We ran HISS on the O_i defect in polar orthorhombic hafnium dioxide (Pca21, #29) (spin state with total moment 0 μB for defect charge +2 and 1 μB for defect charge +1, metastable form of the defect at charge +2) (remark: a lower electronic state was found; one charge is never the lowest (negative U); one vibration describes it poorly; from an extrapolated curve; such barriers missed their lab check, and real ones can be far lower) and found that its classical electron trapping barrier from configuration-coordinate potential energy curves, defect charge +2 before capture is 0.11 eV.

When the N_i defect in bixbyite indium sesquioxide (spin state with total moment 1 μB for defect charge +4 and 0 μB for defect charge +3, metastable form of the defect at charge +3) is calculated with HISS (remark: the same atoms are lower as another defect; such barriers missed their lab check, and real ones can be far lower), the classical electron trapping barrier from configuration-coordinate potential energy curves, defect charge +4 before capture is 0.06 eV and the Marcus barrier for electron capture in charge state +4 is 0.08 eV.

When the Si_As-V_As complex in gallium monoarsenide (overall spin moment 0 μB when the defect charge is 0, 1 μB when it is -1) is calculated with HISS (remark: one charge is never the lowest (negative U); such barriers missed their lab check, and real ones can be far lower), the classical electron trapping barrier from configuration-coordinate potential energy curves, defect charge 0 before capture is 0.01 eV, the Marcus barrier for electron capture in charge state 0 is 0.01 eV and the E_b (Marcus), hole capture, q = -1 is 0.44 eV.

We ran HSE06 on P on Si's site next to a vacancy of N in beta-Si3N4 (P63/m) (on the N site with 3 Si neighbours at a mean 1.74 Å, net spin 1 μB at charge -1 and 0 μB at charge -2) (remark: one charge is never the lowest (negative U); the carrier changes its orbital on the way; such barriers missed their lab check, and real ones can be far lower) and found that its classical electron trapping barrier from configuration-coordinate potential energy curves, defect charge -1 before capture is 0.03 eV and its Marcus barrier for electron capture in charge state -1 is 0.01 eV.

When the W_Al defect in α-aluminium oxide (overall spin moment 0 μB when the defect charge is -3, 1 μB when it is -4) is calculated with DD-r²SCAN (remark: one charge is never the lowest (negative U); a lower electronic state was found; an unsure charge correction; one vibration describes it poorly; a lower state was found; such barriers missed their lab check, and real ones can be far lower), the classical electron trapping barrier from configuration-coordinate potential energy curves, defect charge -3 before capture is 0.58 eV.

When the Zr_Si-Zr_Si complex in quartz (silicon(IV) oxide) (P3221, #154) (spin state with total moment 0 μB for defect charge 0 and 1 μB for defect charge -1, metastable form of the defect at charge -1) is calculated with HSE06 (remark: the same atoms are lower as another defect; the pair isn't bound at some charges; one vibration describes it poorly; such barriers missed their lab check, and real ones can be far lower), the classical electron trapping barrier from configuration-coordinate potential energy curves, defect charge 0 before capture is 0.23 eV.

We ran DD-r²SCAN on the Al_Zn-O_i complex in indium gallium zinc oxide (P2/m, #10) (ordered cation arrangement, net magnetization 0 μB (q = +1), 1 μB (q = 0), local-minimum rather than ground-state structure for q = +1) (remark: a lower electronic state was found; one charge is never the lowest (negative U); from an extrapolated curve; such barriers missed their lab check, and real ones can be far lower) and found that its classical electron trapping barrier from configuration-coordinate potential energy curves, defect charge +1 before capture is 0.37 eV, its Marcus barrier for electron capture in charge state +1 is 0.22 eV and its E_b (Marcus), hole capture, q = 0 is 0.06 eV.

When the Ga_Si-Ni_i complex in elemental silicon (overall spin moment 1 μB when the defect charge is 0, 0 μB when it is -1) is calculated with HISS (remark: from an extrapolated curve; such barriers missed their lab check, and real ones can be far lower), the classical hole-capture energy barrier from the crossing of the configuration-coordinate curves, initial charge -1 is 2.13 eV.

We ran DD-r²SCAN on the Mg_Ga-V_Ga complex in beta-gallia (C2/m, #12) (on Ga bonded to 4 O at 1.84 Å on average and Ga bonded to 4 O at 1.84 Å on average, magnetization 2 μB per cell at charge +2 and 1 μB per cell at charge +1) (remark: the same atoms are lower as another defect; the host also self-traps holes; such barriers missed their lab check, and real ones can be far lower) and found that its classical hole-capture energy barrier from the crossing of the configuration-coordinate curves, initial charge +1 is 0.00 eV and its E_b (Marcus), hole capture, q = +1 is 0.00 eV.

We ran r2SCAN on the Li_Ga-Mg_Ga complex in gallium mononitride (overall spin moment 2 μB when the defect charge is +1, 1 μB when it is 0) (remark: the same atoms are lower as another defect; the spin is unsure; such barriers missed their lab check, and real ones can be far lower) and found that its classical electron trapping barrier from configuration-coordinate potential energy curves, defect charge +1 before capture is 0.58 eV.

We ran HSE06 on C on Ge's site next to C on Ge's site in diamond-cubic Ge (Fd-3m) (net spin 1 μB at charge -1 and 0 μB at charge -2) (remark: the spin is unsure; the pair isn't bound at some charges; from an extrapolated curve; such barriers missed their lab check, and real ones can be far lower) and found that its classical hole-capture energy barrier from the crossing of the configuration-coordinate curves, initial charge -2 is 0.73 eV.

When the Fe_Mg defect in magnesium monoxide (overall spin moment 5 μB when the defect charge is +1, 4 μB when it is 0) is calculated with HISS (remark: the carrier changes its orbital on the way; from an extrapolated curve; such barriers missed their lab check, and real ones can be far lower), the classical electron trapping barrier from configuration-coordinate potential energy curves, defect charge +1 before capture is 2.01 eV.

When the C_i defect in cubic diamond (carbon) (overall spin moment 0 μB when the defect charge is 0, 1 μB when it is -1) is calculated with r2SCAN (remark: the spin is unsure; may be a broken-symmetry spin state; such barriers missed their lab check, and real ones can be far lower), the classical electron trapping barrier from configuration-coordinate potential energy curves, defect charge 0 before capture is 2.16 eV and the Marcus barrier for electron capture in charge state 0 is 1.60 eV.

We ran HSE06 on the Ge_Si-V_C complex in 4H-carborundum (P63mc, #186) (hk configuration, Si(h) and C(k) sites, total magnetic moment 0 μ_B for q = +2 and 1 μ_B for q = +1) (remark: the carrier changes its orbital on the way; from an extrapolated curve; such barriers missed their lab check, and real ones can be far lower) and found that its classical electron trapping barrier from configuration-coordinate potential energy curves, defect charge +2 before capture is 0.46 eV.

We ran r2SCAN on the C_O-H_i complex in ordered Hf0.5Zr0.5O2 (Pc, #7) (O site, 2 Hf + 2 Zr neighbours at a mean 2.19 Å, net moment 1 μB at charge -2 and 0 μB at charge -3, metastable form at charge -2) (remark: one charge is never the lowest (negative U); the host also self-traps holes; from an extrapolated curve; such barriers missed their lab check, and real ones can be far lower) and found that its classical hole-capture energy barrier from the crossing of the configuration-coordinate curves, initial charge -3 is 0.68 eV.

We ran r2SCAN on the Mg_Ti defect in anatase titanium(IV) oxide (overall spin moment 1 μB when the defect charge is +1, 0 μB when it is 0) (remark: the same atoms are lower as another defect; such barriers missed their lab check, and real ones can be far lower) and found that its classical electron trapping barrier from configuration-coordinate potential energy curves, defect charge +1 before capture is 0.26 eV.